Mg<sub>4</sub>In<sub>4</sub>Sn (space group I4/mmm) by r2SCAN => resistivity times mean free path along worst axis 11.4 ×10⁻¹⁶ Ω m²
Cs<sub>3</sub>Pb<sub>2</sub>PaSe<sub>6</sub> (space group C2/m) by r2SCAN+rVV10 => mean Bader charge (Cs) 0.77 e, mean Bader charge (Pb) 0.97 e, mean Bader charge (Pa) 2.17 e, mean Bader charge (Se) -1.07 e
Ti<sub>5</sub>SnN (space group Immm) by r2SCAN => elastic constant (C11) 249 GPa, elastic constant (C12) 64.0 GPa, elastic constant (C13) 72.6 GPa, elastic constant (C22) 293 GPa, elastic constant (C23) 77.1 GPa, elastic constant (C33) 273 GPa
Fe<sub>2</sub>Co<sub>4</sub>AlSi (space group R-3m) by r2SCAN => width of hyperbolic range 0.00 eV, mean interband ε2 from 800 to 2500 nm 7.3
Zr2NiSi (space group P21/m) by r2SCAN => nearest neighbours (Ni–Si) 2.36 Å, nearest neighbours (Zr–Ni) 2.65 Å
MnH2C6O4S (space group C2/c) by r2SCAN+rVV10 => bulk over shear modulus 2.43, longitudinal sound speed 4.08 km/s, transverse sound speed 2.10 km/s, mean sound speed 2.35 km/s, Debye temperature 305 K, minimum lattice thermal conductivity 0.87 W/(m K)
K4Y3NpS8 (space group R-3m) by r2SCAN+rVV10 => magnetisation 0.11 T
Nb<sub>2</sub>PtAl (space group P4/mmm) by r2SCAN => mean Bader charge (Nb) 0.65 e, mean Bader charge (Pt) -2.33 e, mean Bader charge (Al) 1.03 e
Rb<sub>2</sub>Sc<sub>2</sub>Bi<sub>2</sub>S (space group I4/mmm) by r2SCAN+rVV10 => absorption of a small sphere in water (400 to 700 nm) 15 μm²/μm³, absorption of a small sphere in water (700 to 1350 nm) 4.2 μm²/μm³
Ca<sub>2</sub>YMg<sub>3</sub> (space group P4/mmm) by r2SCAN => width of hyperbolic range 0.00 eV, mean interband ε2 from 800 to 2500 nm 22
GdYAgIn (space group F-43m) by r2SCAN => reflectance (450 nm) 52 %, reflectance (550 nm) 47 %, reflectance (633 nm) 47 %, reflectance (650 nm) 48 %
YIr<sub>2</sub>Al<sub>4</sub> (space group Pnma) by r2SCAN => volume 17.1 Å³ per atom
ordered W<sub>0.25</sub>Mo<sub>0.75</sub>Fe<sub>2</sub> (space group P3m1) by r2SCAN => electrons per atom (filled shells, W 5d) 5.0, band centre from the Fermi level (filled shells, W 5d) -2.59 eV, electrons per atom (filled shells, Mo 4d) 5.4, band centre from the Fermi level (filled shells, Mo 4d) -2.43 eV, electrons per atom (filled shells, Fe 3d) 6.7, band centre from the Fermi level (filled shells, Fe 3d) -2.81 eV
V<sub>2</sub>Zn (space group P2<sub>1</sub>/m) by r2SCAN => resistivity times mean free path along worst axis 25.2 ×10⁻¹⁶ Ω m², spin polarisation of current 8 %
Mg<sub>5</sub>PdAu<sub>2</sub>Sn<sub>2</sub> (space group P4/mbm) by r2SCAN => permittivity at 633 nm (ε1) -23, permittivity at 633 nm (ε2) 15
C<sub>20</sub>H<sub>40</sub>CuN<sub>6</sub>O<sub>8</sub> (space group P-1) by r2SCAN+rVV10 => nearest neighbours (N–Cu) 2.01 Å